Simulation summary

[HSE12s] kesterite Cu2ZnSiS4 (I-4), on the lattice of Cu2ZnGeS4: incompressibility = 65 GPa